Simulation summary

* antimony-doped ZrO2, antipolar orthorhombic phase (Pbca), 18.8% of cation sites doped, 4.69% of oxygen sites vacant as compensation, stress-free, one quasi-random Zr26Sb6O61 cell: r2SCAN+rVV10 (remark: not checked against measurements; a more distorted form of the stress-free antipolar phase is lower) smallest pseudocubic lattice constant 5.090 angstrom, intermediate pseudocubic lattice constant 5.133 angstrom, longest edge of the pseudocubic cell 5.294 angstrom
* alpha-quartz SiO2 (P3221), interstitial B, in the lowest form on its migration path: DFT (PBEsol) (remark: a rival form or path lies close; not checked against measurements) relaxation volume ΔV_rel of the +3 charge state, Fermi energy at the valence band edge -10.5 Å3, ΔV_rel (q = +3, EF = EC) 27.0 Å3
* AlH(CH3)* → Al(CH3)* + H* on the Al-terminated Al3Ti(110) surface: harmonic transition-state theory on RPBE//rev-vdW-DF2 log10 of the forward rate coefficient in s⁻¹ at 200 °C 9.9, log10 of the forward rate coefficient in s⁻¹ at 300 °C 10.5, log10 of the forward rate coefficient in s⁻¹ at 400 °C 11.0, log10 of the backward rate constant in site⁻¹ s⁻¹ at 300 °C and unit coverages 10.9
* low-density non-crystalline InGaZnO4 (mass density 5.24 g/cm³), Ga atom (neighbours O at 1.79, 1.81 and 1.85 Å; H at 1.69 Å; nearest metal Ga at 3.02 Å; 1.69 Å from the defect) at an O vacancy holding one H (charge -1; as H on metal; the missing O was bonded to 2 Ga and 1 Zn; nearest metals Ga at 1.7 Å, Ga at 1.8 Å, Zn at 3.1 Å, Zn at 3.3 Å and In at 3.4 Å): r2SCAN ΔSCF (remark: not checked against measurements; a learned potential made the glass; metals trap two of the electrons, and in HSE06 such forms are almost never as stable as charge +1; without the cell's charged background, about 0.2 eV higher per unit of positive charge) core-electron binding energy shift ΔCEBE of Ga 2p from the Ga mean in the defect-free film -0.01 eV
* the gas-phase reaction CoCp(C2H4)2 + H2 → CoH(C2H4)2 + CpH: ωB97M(2)//PBE0-D3(BJ) (remark: not checked against measurements; far from the other functionals; a ground state's spin is unsure) reaction enthalpy change, ΔH_rxn (298 K) 346.5 kJ mol⁻¹
* monoclinic hafnium(IV) oxide, W_Hf, net spin 2 μB at charge -2 and 1 μB at charge -3, in a metastable form at charge -2: HISS (remark: one charge is never the lowest (negative U); the same atoms are lower as another defect; this method missed its lab check) charge-state transition level (3−/2−) referenced to the VBM 6.13 eV, charge-state transition level (3−/2−) under the CBM 0.45 eV
* c-elemental silicon, Ga_Si, charge -1, no free-carrier scattering, 1e20 defects/cm³: HSE06 (partly with r2SCAN force constants) + T-matrix and Boltzmann transport (remark: the same calculation in r2SCAN missed its lab check on dopants that give free carriers) lattice thermal conductivity κL at 300 K in the mass-only approximation for defect scattering 113 W/(m·K), lattice thermal conductivity at 300 K with defect scattering from force-constant changes only 152 W/(m·K)
* gaseous Co(EtCp)2, name: bis(ethylcyclopentadienyl)cobalt: PBE0-D3(BJ)//ωB97X-D3(BJ) ΔE_elec (quartet − doublet) 0.22 eV